Formula, Space group, Functional, Result
La3Ga2Al9, Immm, r²SCAN, number of 4p electrons per gallium atom in filled states 2.1; E_F-referenced center of mass of the occupied Ga 4p partial DOS -3.57 eV; number of 3p electrons per aluminum atom in filled states 2.0; E_F-referenced center of mass of the occupied Al 3p partial DOS -3.24 eV
UOTe (uranium oxytelluride), P4/nmm, r²SCAN, number of 6d electrons per uranium atom in filled states 1.9; E_F-referenced center of mass of the occupied U 6d partial DOS -4.47 eV; number of 5f electrons per uranium atom in filled states 2.9; E_F-referenced center of mass of the occupied U 5f partial DOS -0.86 eV; number of 2p electrons per oxygen atom in filled states 4.6; E_F-referenced center of mass of the occupied O 2p partial DOS -5.38 eV
Sr2La6Cu7FeO20, Pm, r2SCAN+U, number of 5d electrons per lanthanum atom in filled states 1.2; VBM-referenced center of mass of the occupied La 5d partial DOS -3.37 eV; number of 4f electrons per lanthanum atom in filled states 0.2; VBM-referenced center of mass of the occupied La 4f partial DOS -2.32 eV; number of 3d electrons per copper atom in filled states 9.2; VBM-referenced center of mass of the occupied Cu 3d partial DOS -4.10 eV
BaCaLa2Ir, P4/mmm, r²SCAN, number of 5p electrons per barium atom in filled states 5.9; E_F-referenced center of mass of the occupied Ba 5p partial DOS -14.47 eV; number of 5d electrons per lanthanum atom in filled states 2.4; E_F-referenced center of mass of the occupied La 5d partial DOS -1.59 eV; number of 4f electrons per lanthanum atom in filled states 0.2; E_F-referenced center of mass of the occupied La 4f partial DOS -1.89 eV
CuPt2F12, P-1, r2SCAN+U+rVV10, number of 3d electrons per copper atom in filled states 9.0; E_F-referenced center of mass of the occupied Cu 3d partial DOS -3.82 eV; number of 5d electrons per platinum atom in filled states 7.1; E_F-referenced center of mass of the occupied Pt 5d partial DOS -4.40 eV; number of 2p electrons per fluorine atom in filled states 5.5; E_F-referenced center of mass of the occupied F 2p partial DOS -3.54 eV
EuTl3, Pm-3m, r²SCAN, number of 5d electrons per europium atom in filled states 1.8; E_F-referenced center of mass of the occupied Eu 5d partial DOS -2.85 eV; number of 4f electrons per europium atom in filled states 6.8; E_F-referenced center of mass of the occupied Eu 4f partial DOS -0.50 eV; number of 6s electrons per thallium atom in filled states 1.4; E_F-referenced center of mass of the occupied Tl 6s partial DOS -6.19 eV
Mn3NiRh2As3, Amm2, r²SCAN, number of 4s electrons per arsenic atom in filled states 1.6; E_F-referenced center of mass of the occupied As 4s partial DOS -12.63 eV; number of 4p electrons per arsenic atom in filled states 3.9; E_F-referenced center of mass of the occupied As 4p partial DOS -4.95 eV
Ba2Pd, P6_3mc, r2SCAN+rVV10, number of 5p electrons per barium atom in filled states 6.0; E_F-referenced center of mass of the occupied Ba 5p partial DOS -14.30 eV; number of 4d electrons per palladium atom in filled states 9.7; E_F-referenced center of mass of the occupied Pd 4d partial DOS -3.00 eV
Tb7NiI12, R-3, r2SCAN+rVV10, number of 5d electrons per terbium atom in filled states 2.1; number of 3d electrons per nickel atom in filled states 8.6; VBM-referenced center of mass of the occupied Ni 3d partial DOS -2.67 eV; number of 5p electrons per iodine atom in filled states 5.3; VBM-referenced center of mass of the occupied I 5p partial DOS -4.42 eV
Sc2TeS, P6_3/mmc, r²SCAN, number of 3p electrons per sulfur atom in filled states 4.7; E_F-referenced center of mass of the occupied S 3p partial DOS -5.78 eV
SrBi2F11, Ibam, r²SCAN, number of 6s electrons per bismuth atom in filled states 1.2; E_F-referenced center of mass of the occupied Bi 6s partial DOS -9.28 eV; number of 6p electrons per bismuth atom in filled states 0.8; E_F-referenced center of mass of the occupied Bi 6p partial DOS -5.49 eV; number of 2p electrons per fluorine atom in filled states 5.6; E_F-referenced center of mass of the occupied F 2p partial DOS -3.48 eV
LaInGeS4, P2_1, r2SCAN+rVV10, number of 4s electrons per germanium atom in filled states 1.2; VBM-referenced center of mass of the occupied Ge 4s partial DOS -10.37 eV; number of 4p electrons per germanium atom in filled states 2.2; number of 3p electrons per sulfur atom in filled states 4.6; VBM-referenced center of mass of the occupied S 3p partial DOS -2.65 eV
Sc6AlP2Se3, C2/m, r²SCAN, number of 3d electrons per scandium atom in filled states 1.9; E_F-referenced center of mass of the occupied Sc 3d partial DOS -2.84 eV; number of 3p electrons per aluminum atom in filled states 2.6; E_F-referenced center of mass of the occupied Al 3p partial DOS -1.45 eV; number of 3p electrons per phosphorus atom in filled states 4.1; E_F-referenced center of mass of the occupied P 3p partial DOS -3.43 eV
BaPdZn3, Pm-3m, r²SCAN, number of 5p electrons per barium atom in filled states 6.0; E_F-referenced center of mass of the occupied Ba 5p partial DOS -14.31 eV; number of 4d electrons per palladium atom in filled states 9.6; E_F-referenced center of mass of the occupied Pd 4d partial DOS -3.67 eV; number of 3d electrons per zinc atom in filled states 10; E_F-referenced center of mass of the occupied Zn 3d partial DOS -7.37 eV
C10H12CoN2O6S, C2/c, r2SCAN+rVV10, number of 2p electrons per nitrogen atom in filled states 3.4; VBM-referenced center of mass of the occupied N 2p partial DOS -5.20 eV; number of 1s electrons per hydrogen atom in filled states 0.6; VBM-referenced center of mass of the occupied H 1s partial DOS -7.03 eV; number of 3d electrons per cobalt atom in filled states 7.2; VBM-referenced center of mass of the occupied Co 3d partial DOS -1.73 eV
Tl4Pa3SbO12, Im-3m, r²SCAN, number of 2p electrons per oxygen atom in filled states 4.7; VBM-referenced center of mass of the occupied O 2p partial DOS -2.60 eV